Calculated properties

Q: What does r2SCAN molecular dynamics give for the recoil ejection of SiF from the surface of dimerized Si(100) (2×1) carrying 6.8 F atoms/nm² on former H sites of an adlayer of one H per dimer atom (kick along the outward normal to the group SiF as a whole, which has 3 Si-Si bonds to the surface and whose Si lies 1.51 Å below the highest atom, 1.18 nm² cell at 0 K, one trajectory after a recoil of 8.461 eV)?
A: The normal kinetic energy of SiF at 103.52 fs is 1.04 eV and the normal kinetic energy of SiF at 129.67 fs is 0.82 eV.